Simulation summary

the reaction CH3OH* → CH2OH* + H* on Ru(10-15) precovered with 1.8 (Cp) per nm², 1.69 nm² cell; harmonic transition-state theory on RPBE//rev-vdW-DF2 (remark: the barrier may be too high, as the path starts above the reactants' lowest state); log10(k$_f$/s⁻¹) at 200 °C 5.3; log10(k$_f$/s⁻¹) at 300 °C 6.4; log10(k$_f$/s⁻¹) at 400 °C 7.2; log10 of the reverse rate constant in s⁻¹ at 300 °C, per site at unit coverages 3.8
N$_2$H$_4$(ads) → NH$_2$NH(ads) + H(ads) on Ir(111) at a PF$_3$ precoverage of 2.9 nm⁻², supercell area of 1.03 nm²; harmonic transition-state theory on optB88-vdW//rev-vdW-DF2 (remark: the same calculation in rev-vdW-DF2 missed its lab check on clean surfaces' barriers); log10(k$_f$/s⁻¹) at 200 °C 5.8; log10(k$_f$/s⁻¹) at 300 °C 7.0; log10(k$_f$/s⁻¹) at 400 °C 7.8; log10 of the reverse rate constant in s⁻¹ at 300 °C, per site at unit coverages 4.8